{"formula": "(0001) face of beta-Si₃N₄ carrying 6.0 NH₂ sites and 6.0 NH sites per nm²", "case": "band of the antisymmetric N-H stretch of weakly hydrogen-bonded NH2 bonded to Si (9 modes per cell), 1.5 nm² surface cell", "xc": "r2SCAN+rVV10", "remark": "such values missed their lab check in r2SCAN+rVV10", "intensity-weighted mean harmonic frequency [cm-1]": 3600, "harmonic frequency ω of the deuterated analog (D for H) [cm-1]": 2654}
{"formula": "monoclinic hafnium oxide", "sg": "P2₁/c", "case": "complex of Si incorporated on the Hf sublattice and a native O interstitial, charge -2, at a 3-fold site of O, C1 symmetry, local vibrational mode: the highest of 3, mainly a stretch of O-Si", "xc": "PBEsol at r2SCAN's lattice", "remark": "its lab check passed, but had no case like this", "harmonic vibrational frequency [cm-1]": 940}
{"formula": "monoclinic zirconia", "case": "complex of interstitial H and interstitial H, charge 0, C1 symmetry, local vibrational mode: the highest of 4, mainly a stretch of H-H", "xc": "PBEsol at r2SCAN's lattice", "harmonic vibrational frequency [cm-1]": 3944}
{"formula": "clean Si(100)-p(2×2) with buckled dimers", "case": "gain peak (mostly the umbrella of CH3 bonded to C) in the infrared difference spectrum (after less before, reacting groups only, field normal to the surface, 20 cm-1 line width) of the step Hf(NEtMe)4 → Hf(NEtMe)3* + NEtMe*, 1.2 nm² surface cell", "xc": "r2SCAN+rVV10", "remark": "the product may have lower forms", "harmonic frequency [cm-1]": 1388}